First-principles data

When gas-phase negative ion formation via e⁻ + BF(NH₂)₂ → B(NH₂)₂ + F⁻ is calculated with ωB97M-V//ωB97X-D3(BJ) (remark: not checked against measurements), the thermochemical threshold Eth(0 K) is 3.94 eV. When the Ti(NH)I + H → Ti(NH) + HI reaction with all species adsorbed on N/Ti-terminated TiN(100) is calculated with harmonic transition-state theory on RPBE//rev-vdW-DF2 (remark: no saddle, and the path may rise further), the log10 of the site-normalized forward rate constant in s⁻¹ at unit coverages, 200 °C is -13.3, the log10 of the site-normalized forward rate constant in s⁻¹ at unit coverages, 300 °C is -8.4, the log10 of the site-normalized forward rate constant in s⁻¹ at unit coverages, 400 °C is -5.2 and the lg(k_rev/s⁻¹) at 300 °C, site-normalised, unit coverages is 13.1. When a surface Al atom (bonded to 6 Ni and 2 Al, and to 2 O of the adsorbate; 0.3 Å above the adsorbate-free surface's top heavy atom) beside reacted O3 (split into 3 × O (on Al and Ni)) on clean NiAl(110) surface (coverage 1.08 × 10¹⁴ cm⁻²) is calculated with r²SCAN ΔSCF on r²SCAN+rVV10 geometries (remark: its lab check passed, but had no case like this; its calibration, in a metal, may not carry over; other products may be lower), the Al 2p3/2 binding energy (referenced to the Fermi level, calibrated to one measured line) is 73.06 eV. When the reaction Ge2H6(g) → GeH3* + GeH3* (dissociative adsorption; the two halves go to facing atoms of two dimer rows) at whichever two nearby dimer atoms give the lowest path (bare Si and bare Si) on clean Si(001)-(2×1) surface, εxx = εyy = −3.0% (cell cross-section 2.22 nm² parallel to the surface) is calculated with HSE06-D3(BJ)//r²SCAN+rVV10 (remark: not checked against measurements; a state with two lone dangling bonds may have a lower, spin-polarized form), the energy of the product relative to the separated reactants is -2.19 eV. When Si at the Σ5 (210)[001] symmetric tilt grain boundary in bcc W (one solute atom per 0.90 nm²) is calculated with DFT (PBEsol) (remark: only its sign in r2SCAN was checked against measurements), the solute-induced change in the work of separation per solute atom in the Rice-Wang model, solute staying where cleavage leaves it (negative = embrittling) is -0.50 eV. When the reaction Si-H + H2 → Si-H + H2 of one molecule with one Si-H bond in hydrogenated amorphous SiC with 42 atomic percent hydrogen (simulated as Si₄₀C₄₄H₆₀) (one typical 1.48 Å bond, first coordination shell of the target Si: 1 × H at 1.48 Å and 3 × C at 1.85, 1.87, 1.89 Å, leaving H 1-fold coordinated by Si) is calculated with rev-vdW-DF2 on r²SCAN+rVV10 geometries (remark: the same calculation in r2SCAN+rVV10 missed its lab check on reaction energies; the glass is a bond-switching model; an exchange, so it measures only a rearrangement of the glass), the reaction energy ΔE (from the isolated molecule and bare glass, byproduct released as gas, negative if favorable) is 0.00 eV. We ran HSE06-D3(BJ)//r²SCAN+rVV10 on the reaction Hf(NMe2)4 → HfC8H24N4(H)* (in which the surface's O-H bond parts, with what it took from the surface in brackets; Hf(NMe2)4 = tetrakis(dimethylamido)hafnium) at a full inhibitor layer of benzenethiol (bound by PhSH + OH* → C6H5S* + H2O; 4.2 per nm²), less one molecule per cell, on amorphous HfO₂ surface with an OH density of 6.7 nm⁻² (cell footprint 1.19 nm²) (remark: not checked against measurements; one patch of a glass that a learned potential made) and found that its reaction energy with the products still adsorbed, referenced to the separated reactants is -1.66 eV. When thermal ALD of RuAl on Al-terminated RuAl(100) using RuF₅, Al(CH₃)₃ and H₂ in sequence (doses: 10 Pa for 2 s then 100 Pa for 10 s then 100 Pa for 10 s, with 5 s purges) is calculated with a mean-field microkinetic model on r²SCAN+rVV10//rev-vdW-DF2 (worse than guessing on published processes) (remark: this model missed its lab check; saturation is unsure, as dense layers rebuild the surface; growth, off the film's composition; the co-reactant alone keeps depositing its own metal), the net Al deposition per ALD cycle at 300 °C is 1.6 atoms/nm² and the net Ru deposition per ALD cycle at 300 °C is 0.77 atoms/nm².